PuAm2O6 (P-3m1)
functional: r²SCAN+U
magnitude of m_s(Pu) with SOC: 3.47 μ_B
magnitude of m_s(Am) with SOC: 4.66 μ_B
magnitude of m_s(O) with SOC: 0.10 μ_B
net spin moment with SOC: 13.53 μB per formula unit

Cs2Ac2PaSe6 (C2/m)
functional: r²SCAN+rVV10
magnitude of m_s(Pa) with SOC: 0.89 μ_B
net spin moment with SOC: 0.93 μB per formula unit

Cs2ReO2Cl4 (I4/mmm)
functional: r²SCAN+rVV10
magnitude of m_s(Re) with SOC: 0.36 μ_B

Tl3Pb2PuTe6 (C2/m)
functional: r²SCAN+rVV10
magnitude of m_s(Pu) with SOC: 4.36 μ_B

Sr2NiPtO6 (P21/c)
functional: r²SCAN+U
magnitude of m_s(Ni) with SOC: 1.71 μ_B
magnitude of m_s(Pt) with SOC: 0.51 μ_B
magnitude of m_s(O) with SOC: 0.17 μ_B
net spin moment with SOC: 3.57 μB per formula unit

Ta4MoFe3 (Pmmm)
functional: DFT (r2SCAN)
magnitude of m_s(Fe) with SOC: 1.61 μ_B

Ti4AlBi2 (I4/mcm)
functional: DFT (r2SCAN)
magnitude of m_s(Ti) with SOC: 0.72 μ_B
net spin moment with SOC: 3.81 μB per formula unit

CsZnUS3 (Cmcm)
functional: r²SCAN+rVV10
magnitude of m_s(U) with SOC: 2.46 μ_B
net spin moment with SOC: 2.88 μB per formula unit

VPd5Pt4 (C2/m)
functional: DFT (r2SCAN)
magnitude of m_s(V) with SOC: 1.18 μ_B

Rb3NaU2Se6 (C2/m)
functional: r²SCAN+rVV10
magnitude of m_s(U) with SOC: 1.90 μ_B
net spin moment with SOC: 3.77 μB per formula unit

KPbSnBr6 (P-31c)
functional: r²SCAN+rVV10
magnitude of m_s(Sn) with SOC: 0.25 μ_B
net spin moment with SOC: 0.99 μB per formula unit

Tl3Mn2USe6 (C2/m)
functional: r²SCAN+rVV10
magnitude of m_s(Mn) with SOC: 4.38 μ_B
magnitude of m_s(U) with SOC: 1.46 μ_B
net spin moment with SOC: 10.92 μB per formula unit